Computed values

compound  symmetry  case  method  formation enthalpy [eV atom⁻¹]  measured
In<sub>9</sub>RbAs<sub>8</sub>Te<sub>2</sub>  R3m  -  r²SCAN+rVV10  -0.4  -
Pd<sub>2</sub>Rh<sub>3</sub>Nb  C2/m  ISPIN = 1  r2SCAN meta-GGA  -0.4  -
CuLiKPO<sub>4</sub>  C2  -  HSE06 hybrid DFT  -2.0  -
Sc<sub>3</sub>CsO<sub>5</sub>  Pmmm  -  r2SCAN meta-GGA  -3.4  -
NaCl-type MgTe  -  -  HSE06 hybrid DFT  -1.0  MgTe (phase not stated): formation enthalpy = -50 kcal/mol (298 K)
ordered Rb<sub>0.25</sub>Li<sub>0.75</sub>O  C2/m  -  r2SCAN meta-GGA  -1.3  -
Pt<sub>4</sub>P  R-3m  -  r2SCAN meta-GGA  -0.2  -
ordered Hf<sub>0.5</sub>Ti<sub>0.5</sub>VSi  Pmma  -  r2SCAN meta-GGA  -0.7  -
ordered Cs<sub>0.5</sub>Na<sub>0.5</sub>Ca<sub>3</sub>GeAs  P2/m  -  r2SCAN meta-GGA  -0.9  -
WTa<sub>2</sub>C<sub>3</sub>  Pnma  -  r2SCAN meta-GGA  -0.5  -
Al<sub>3</sub>Li<sub>2</sub>AsS<sub>4</sub>  P1  -  r2SCAN meta-GGA  -1.3  -
Lu3Pd4  I4/mmm  -  r²SCAN+rVV10  -0.9  -